First-principles data

formula; symmetry; case; functional; result
cubic NaO3Cl(110) surface; -; 9.3 Å thick film; HSE06; "mean distance to the closest neighbouring atom 1.653 angstrom; distance between the top and bottom atomic planes of the slab 9.267 angstrom; minimum atomic pair distance r_min 1.469 angstrom"
AgCu5(110) surface; Amm2; 6.7 Å thick film; r²SCAN; "mean distance to the closest neighbouring atom 2.448 angstrom; distance between the top and bottom atomic planes of the slab 5.725 angstrom; minimum atomic pair distance r_min 2.382 angstrom"
BaLaFeO4(100) surface; I4mm; 5.6 Å thick film; r²SCAN; "mean distance to the closest neighbouring atom 2.100 angstrom; distance between the top and bottom atomic planes of the slab 4.207 angstrom; minimum atomic pair distance r_min 1.895 angstrom"
Bi2SbGaTe6; Pm; nanosheet, thickness 1 layer; r²SCAN+rVV10; "mean distance to the closest neighbouring atom 2.923 angstrom; thickness between the outermost atoms 7.572 angstrom; lattice parameter a 4.212 angstrom; b-axis lattice constant 7.409 angstrom"
CdHg4SSe4(100) surface; I-4m2; 4.3 Å thick film; r²SCAN; "mean distance to the closest neighbouring atom 2.556 angstrom; distance between the top and bottom atomic planes of the slab 2.849 angstrom; minimum atomic pair distance r_min 2.471 angstrom"
CoNiCu6; R3m; (11-20) surface, 6.2 Å film; GGA-PBEsol; "mean distance to the closest neighbouring atom 2.417 angstrom; distance between the top and bottom atomic planes of the slab 4.906 angstrom; minimum atomic pair distance r_min 2.282 angstrom"
MgHf4In5(101) surface; P4/mmm; 12.2 Å thick film; r²SCAN; "mean distance to the closest neighbouring atom 3.021 angstrom; distance between the top and bottom atomic planes of the slab 11.39 angstrom; minimum atomic pair distance r_min 2.912 angstrom"
IrAu8(110) surface; I4/mmm; 6.1 Å thick film; r²SCAN; "mean distance to the closest neighbouring atom 2.819 angstrom; distance between the top and bottom atomic planes of the slab 3.980 angstrom; minimum atomic pair distance r_min 2.813 angstrom"
PbCO2Cl(110) surface; C2/m; 16.6 Å thick film; HSE06; "mean distance to the closest neighbouring atom 1.781 angstrom; distance between the top and bottom atomic planes of the slab 15.54 angstrom; minimum atomic pair distance r_min 1.239 angstrom"
MgLaAgSi2(100) surface; I-4m2; 4.2 Å thick film; r²SCAN; "mean distance to the closest neighbouring atom 2.586 angstrom; distance between the top and bottom atomic planes of the slab 3.315 angstrom; minimum atomic pair distance r_min 2.367 angstrom"
Cs2TiBr5I; I4mm; (100) surface, 15.3 Å film; HSE06; "mean distance to the closest neighbouring atom 2.818 angstrom; distance between the top and bottom atomic planes of the slab 15.29 angstrom; minimum atomic pair distance r_min 2.456 angstrom"
HfNb2Ge; -; (001) film, about 8 Å thick (on the ordered crystal's own axes), with V for the outermost Nb; GGA-PBEsol; "mean distance to the closest neighbouring atom 2.612 angstrom; thickness between the outermost atoms 6.193 angstrom; substituent–host nearest-neighbor distance in the film 2.514 angstrom"
Bi5SbSe2Te7; Cm; sheet, 1 layer; HSE06+D3; "mean distance to the closest neighbouring atom 3.023 angstrom; thickness between the outermost atoms 7.346 angstrom; lattice parameter a 4.282 angstrom; b-axis lattice constant 22.29 angstrom"
Hf4MnRh3(110) surface; P4/mmm; 4.5 Å thick film; GGA-PBEsol; "mean distance to the closest neighbouring atom 2.585 angstrom; distance between the top and bottom atomic planes of the slab 2.361 angstrom; minimum atomic pair distance r_min 2.505 angstrom"
Ag4Al3; R3m; (11-20) surface, 4.4 Å film; r²SCAN; "mean distance to the closest neighbouring atom 2.685 angstrom; distance between the top and bottom atomic planes of the slab 2.935 angstrom; minimum atomic pair distance r_min 2.620 angstrom"
MgNiIn(010) surface; Pnma; 6.4 Å thick film; r²SCAN; "mean distance to the closest neighbouring atom 2.567 angstrom; distance between the top and bottom atomic planes of the slab 4.388 angstrom; minimum atomic pair distance r_min 2.527 angstrom"